Calculations on silver boride (AgB) [P63/mmc] with r2SCAN yield a DOS near EF (about ±0.4 eV) of 0.202 states/eV per atom. With MACE-MPA-0 (machine-learned potential), we obtain for Ba2SnO4 [Pbam] a bulk modulus of 79 GPa. With PET-MAD-S 1.6 (machine-learned potential), we obtain for the (11-20) surface of Li2Mg4CoAu [R-3m] (4.5 Å film) a surface energy γ of 0.89 J m⁻². With SevenNet-l3i5 (machine-learned potential), we obtain for intermetallic TaMnIrAl (110) [F-43m] (8.5 Å thin film) a surface energy γ of 1.78 J m⁻².